Calculated properties

Formula	Case	Functional	⟨d(Si–O)⟩ over 3 O neighbors of the defect Si [angstrom]
zircon-type hafnium silicate	silicon-on-hafnium antisite defect (SiHf), q = -1, point group C1	RPBE at r²SCAN's lattice	1.821